Simulation summary

When a Ga atom (neighbours O at 1.89, 1.91, 1.92, 1.98 and 1.99 Å; nearest metal Ga at 2.94 Å) in amorphous indium-gallium oxide (1:2 In:Ga) (melt-quench model no. 6, without defects) is calculated with r²SCAN ΔSCF (remark: not checked against measurements; a learned potential made the glass), the ΔBE(Ga 2p) relative to the Ga mean in the defect-free film is -0.53 eV.